Simulation summary

B3LYP-D4/C-PCM gives the second intermediate in the aqueous oxidation of the Si-Sb bond of SiH2(OH)-SbH2 (a cluster model of antimony-doped silicon) by peracetic acid (3 further explicit waters, etchant at 1 mol/L, multistep oxidation; at this point: with the bond whole after the oxidant has split) a distance between the central Si and the leaving Sb of 2.689 Å. DFT (r2SCAN) gives the Σ57 (774)[1-10] symmetric tilt grain boundary in bcc Nb a smallest distance between two Nb atoms of 2.49 Å. r2SCAN with semicore states predicts that an O atom (bonded to 1 In, 1 Ga and 1 Zn at 1.88 to 2.30 Å) in a-InGaZnO4 at a low density of 4.75 g/cm³ (defect-free, quenched sample 8) (remark: such values missed their lab check; a learned potential made the glass) has an oxygen-17 quadrupolar coupling C_Q of 5.10 MHz. r2SCAN-D4//ωB97X-D3(BJ) predicts that the gas-phase ion-pair formation e⁻ + SiH2(nBu) → SiH2⁻ + nBu⁺ (rearranged) + e⁻ (remark: not checked against measurements) has a thermochemical threshold E_th(0 K) of 8.47 eV. PBEsol ΔSCF on r2SCAN+rVV10 geometries gives an N atom (in C6H18HfN3; bonded to 2 C and Hf, and to Al of the surface; one of 2 alike) of the adsorbed product of the step Hf(NMe2)4 → Hf(NMe2)3* + NMe2* on bare AlN(10-10) (coverage 1.08 per nm²) (remark: not checked against measurements; the product may have lower forms) a N 1s BE shift from N attached to 2 C and one Hf in TDMAHf vapor of 0.66 eV. RPBE ΔSCF on r2SCAN+rVV10 geometries predicts that a surface Ti atom (bonded to H and 8 Si, and to C and In of the adsorbate; level with the adsorbate-free surface's top heavy atom) beside reacted InMe3 (split into C2H6In (on Si and Ti) and CH3 (on Si)) on pristine (001) facet of C54-type TiSi2 (coverage 0.64 per nm²) (remark: its lab check passed, but had no case like this; the thin slab distorts; the surface is metastable, as it has a lower form; its calibration, in a metal, may not carry over; other products may be lower) has a Ti 2p3/2 core-level binding energy (CLBE, Fermi-level reference, aligned to one measured peak) of 454.02 eV. PBE0-D3(BJ) predicts that gaseous [AlH2(NH2)]2 has a dipole moment of the molecule, μ of 0.00 D, an orbital energy of the HOMO of -7.96 eV, a computed ε_LUMO − ε_HOMO of 7.35 eV, an E_ZPE of 220.3 kJ/mol, a standard molar entropy at 298 K of 317 J/(mol K) and a strongest IR band position (harmonic) of 1891 cm^-1. DFT (r2SCAN) gives Cu migration by the interstitial mechanism in MoN in Pnma (axes b < c < a) a Bader atomic charge of copper in the transition-state configuration of 0.10 e, a magnetic moment of Cu at the transition state of 0.0 μB, a V_rel (saddle point) of 18.4 Å³, a shortest Cu–N separation in the transition-state geometry of 1.73 Å and a shortest Cu–Mo separation in the transition-state geometry of 2.20 Å.